r²SCAN+SOC gives CaIrZn2 [#63] a density of states within about 0.4 eV of the Fermi level of 0.448 states/eV per atom.

LDA predicts that a copper-on-nickel substitution (Cu_{Ni}) (next to 6 Au, 2 In and 3 Ni) in AuIn2Ni2 [#156] (1/12 substitution) has a density of states within about 0.4 eV of the Fermi level of 0.548 states/eV per atom.

HSE gives a carbon-on-oxygen substitution (C_{O}) in LaOSn [#129] (1/8 substitution) a density of states within about 0.4 eV of the Fermi level of 0.311 states/eV per atom.

r²SCAN predicts that GePd3 [#62] has a density of states within about 0.4 eV of the Fermi level of 0.283 states/eV per atom.